Simulation summary

crystal, theory, remark, result
lone Mg adatom on stepped Al(111) at the B step (triangular microfacet), transition-state theory on PBEsol with r²SCAN+rVV10's prefactor, "the same calculation in r2SCAN+rVV10 missed its lab check on barriers; only a scale, as the barrier is under 3 kT", jump rate per path over the step edge to the lower terrace at 400 °C 1.1e+11 s⁻¹
a single Co adatom at a close-packed step of Ta(110), transition-state theory on PBEsol, the same calculation in r2SCAN+rVV10 missed its lab check on barriers; functionals disagree on its spin, jump rate per path over the step edge to the lower terrace at 25 °C 3.4e-13 s⁻¹; jump rate per path over the step edge to the lower terrace at 100 °C 3.4e-08 s⁻¹; jump rate per path over the step edge to the lower terrace at 250 °C 0.017 s⁻¹; jump rate per path over the step edge to the lower terrace at 400 °C 25 s⁻¹
"Bi/Rh(100), single adatom at a close-packed step", transition-state theory on RPBE with PBEsol's prefactor, the same calculation in r2SCAN+rVV10 missed its lab check on barriers, jump rate per path over the step edge to the lower terrace at 25 °C 4.9e-07 s⁻¹; jump rate per path over the step edge to the lower terrace at 100 °C 0.0026 s⁻¹; jump rate per path over the step edge to the lower terrace at 250 °C 48 s⁻¹; jump rate per path over the step edge to the lower terrace at 400 °C 11000 s⁻¹
a single Sn adatom at a B step (with a triangular microfacet) of Ir(111), transition-state theory on r²SCAN+rVV10, this method missed its lab check on barriers; the program warned about an electronic state, jump rate per path over the step edge to the lower terrace at 25 °C 110000 s⁻¹; jump rate per path over the step edge to the lower terrace at 100 °C 2.9e+06 s⁻¹; jump rate per path over the step edge to the lower terrace at 250 °C 1.3e+08 s⁻¹; jump rate per path over the step edge to the lower terrace at 400 °C 1e+09 s⁻¹